[vdW-DF3-opt1] ScZnCoGa [F-43m]: density of states within about 0.2 eV of the Fermi level = 0.705 states/eV per atom, mean Fermi velocity = 3.537 10⁵ m/s
[HSE06 hybrid DFT] Cu2Sn2YZr [#187]: density of states within about 0.2 eV of the Fermi level = 0.308 states/eV per atom, shear modulus (Hill average) = 57.51 GPa, Young's modulus (Hill average) = 142.9 GPa, elastic constant C11 = 187.6 GPa, elastic constant C12 = 66.36 GPa, elastic constant C13 = 59.52 GPa
[DFT-LDA] Hf3NZr [#221]: density of states within about 0.2 eV of the Fermi level = 0.765 states/eV per atom
[DFT (PBEsol)] cesium ozonide [#4], on the lattice of RbO3: density of states within about 0.2 eV of the Fermi level = 0.991 states/eV per atom
[DFT (PBEsol)] AlGeSb [#166]: density of states within about 0.2 eV of the Fermi level = 0.104 states/eV per atom, shear modulus (Hill average) = 26.60 GPa, Young's modulus (Hill average) = 68.54 GPa, elastic constant C11 = 87.96 GPa, elastic constant C12 = 35.79 GPa, elastic constant C13 = 31.93 GPa
[HSE06 hybrid DFT] H4MgPt [#71]: density of states within about 0.2 eV of the Fermi level = 0.037 states/eV per atom
[DFT (PBEsol)] AlN4RuW2 [#156]: density of states within about 0.2 eV of the Fermi level = 0.535 states/eV per atom, shear modulus (Hill average) = 66.14 GPa, Young's modulus (Hill average) = 183.3 GPa, elastic constant C11 = 305.2 GPa, elastic constant C12 = 208.5 GPa, elastic constant C13 = 228.0 GPa
[DFT (PBEsol)] CaLaRu2Sn2 [#99]: density of states within about 0.2 eV of the Fermi level = 0.657 states/eV per atom, shear modulus (Hill average) = 32.75 GPa, Young's modulus (Hill average) = 85.15 GPa, elastic constant C11 = 141.7 GPa, elastic constant C12 = 62.91 GPa, elastic constant C13 = 34.87 GPa